WPdTe3Se (P3m1, No. 156) by LDA -> density of states N(E) averaged over approximately EF ± 0.2 eV 0.458 states/eV per atom
DyHgPb (F-43m) by LDA -> density of states N(E) averaged over approximately EF ± 0.2 eV 6.206 states/eV per atom, mean magnitude of the group velocity on the Fermi surface 0.449 10⁵ m/s, spin polarization P close to the Fermi level -92.90 %, maximum local spin moment 4.481 μB
hafnium tin carbide MAX phase by PBEsol -> density of states N(E) averaged over approximately EF ± 0.2 eV 0.375 states/eV per atom
CoNiAl2 (Fm-3m, No. 225) by SCAN -> density of states N(E) averaged over approximately EF ± 0.2 eV 0.216 states/eV per atom, spin polarization P close to the Fermi level 36.94 %, maximum local spin moment 1.166 μB